[r2SCAN+D3(BJ)] WMoS3Te (space group R3m, No. 160), Bi(Te), 1 out of 4: lattice constant a = 3.244 Å, lattice constant c = 38.51 Å, mean distance from the doped site to its 3 nearest neighbours = 2.886 Å, change in volume per atom = -0.135 %
[r2SCAN] Cs2GeClBr5 (space group I4mm, No. 107), Si(Ge), 1 out of 4: lattice constant a = 7.582 Å, lattice constant c = 10.79 Å, mean distance from the doped site to its 6 nearest neighbours = 2.393 Å, change in volume per atom = -0.408 %
[r2SCAN] lanthanum gold sulfide LaAuS2 (space group Pnnm, No. 58), N(S), 1 out of 16: lattice constant a = 6.281 Å, lattice constant b = 7.300 Å, lattice constant c = 4.385 Å, mean distance from the doped site to its nearest neighbour = 2.074 Å, change in volume per atom = -2.367 %
[PBEsol] FeCoAs (space group P-62m), Ni substituting for Fe, 1 in 9: lattice constant a = 5.914 Å, lattice constant c = 3.520 Å, mean distance from the doped site to its 11 nearest neighbours = 2.604 Å, change in volume per atom = 0.070 %